| formula | symmetry | functional | volume [Å³ per atom] |
|---|---|---|---|
| Ti3Ni2Al | P4/mmm | MACE-MPA-0 (machine-learned potential) | 14.6 |